Formula	Space group	System	Theory	Remark	Result
Al1 Au1 Nd1	Pnma	197Au Mössbauer spectroscopy	r2SCAN	-	Au Mössbauer ΔEQ 0.99 mm/s; electric field gradient (EFG) Vzz at gold nuclei 8.13 ×10²¹ V/m²; asymmetry parameter of the electric field gradient at Au 0.98
Pd1 Pt1 Sr4	P4/mmm	-	r2SCAN	-	electric field gradient (EFG) Vzz at platinum nuclei -0.63 ×10²¹ V/m²; asymmetry parameter of the electric field gradient at Pt 0.00
Ba1 F1 Ga1 O4 Sr2	I4/mcm	La_Ba defect, under the most favorable growth conditions for the defect	r2SCAN with HSE06 band edges	further charges may be stable	ΔHf (EF = E_VBM + Eg/2) 0.12 eV
orthorhombic NiSb2(010) grown on orthorhombic BaAu2P4(001)	-	-	r2SCAN+rVV10	this method failed a lab check: work of separation	ideal work of separation (W_sep) 1.27 J m⁻²
Al2 Pd1 Pt2	P4/mbm	-	r2SCAN	-	electric field gradient (EFG) Vzz at platinum nuclei -7.16 ×10²¹ V/m²; asymmetry parameter of the electric field gradient at Pt 0.55
Na1 O6 Si2 V1	C2/c	-	r2SCAN + spin-orbit coupling	-	orbital magnetic moment of vanadium with spins along [2 0 −1] -0.039 μB
Au1 Ca1 Mg3	P21/m	-	r2SCAN	-	electric field gradient (EFG) Vzz at gold nuclei -18.9 ×10²¹ V/m²; asymmetry parameter of the electric field gradient at Au 0.45
Au3 C6 K1 N6 Ni1	P312	197Au Mössbauer spectroscopy	r2SCAN	-	Au Mössbauer ΔEQ -9.06 mm/s; electric field gradient (EFG) Vzz at gold nuclei -85.4 ×10²¹ V/m²; asymmetry parameter of the electric field gradient at Au 0.06
Al4 C6 Zr3	R-3m	-	HSE06 + spin-orbit coupling	-	thermopower S (undoped, c direction, 300 K) -6 μV/K; thermopower S (undoped, c direction, 900 K) -3 μV/K
theta-aluminum oxide	-	nearest-neighbor Si_Al–V_O pair	r2SCAN	Si_Al–v_O(+3) is lower with its parts further apart	E_bind ((Si_Al–V_O)^3+ formed from Si_Al^+ + V_O^2+, positive means attraction) -1.17 eV
scheelite-type YVO4	I41/a	Mo on V's site, in the growth that favours it most	r2SCAN with HSE06 band edges	further charges may be stable	energy of formation for net charge +1 with the electron chemical potential at the VBM -3.29 eV; energy of formation for net charge 0 with the electron chemical potential at the VBM 0.21 eV
orthorhombic strontium hafnate	Pnma	Hf_i defect	HSE06	further charges may be stable	(4+/2+) defect level above the top of the valence band 4.29 eV; (4+/2+) defect level below the bottom of the conduction band 1.57 eV; (2+/0) defect level above the top of the valence band 4.91 eV; (2+/0) defect level below the bottom of the conduction band 0.95 eV; (0/-) defect level above the top of the valence band 5.56 eV; (0/-) defect level below the bottom of the conduction band 0.29 eV